DFT results

When Ge at the Al position neighboring Hf at the Al position in α-aluminium oxide is calculated with HSE06 (remark: some electrons of Ge_Al–Hf_Al(-4) may be the host's own; Ge_Al–Hf_Al(-4) may not be converged; the host may rearrange around Ge_Al–Hf_Al(-4)), the net spin moment (charge -4) is 0 μB. When Ta at the Hf position neighboring a Hf monovacancy in ordered Hf0.5Zr0.5O2 [Pc] (modeled as an ordered alloy) is calculated with HSE06, the net spin moment (charge -1) is 0 μB and the net spin moment (charge -3) is 0 μB. When Mg at the Zn position neighboring W at the In position in IGZO [P2/m] (modeled as an ordered alloy) is calculated with HSE06, the net spin moment (charge +2) is 1 μB and the net spin moment (charge +1) is 2 μB. We ran HSE06 on Hf at the Zr position neighboring Hf at the Zr position in baddeleyite (zirconium oxide) and found that its net spin moment (charge 0) is 0 μB.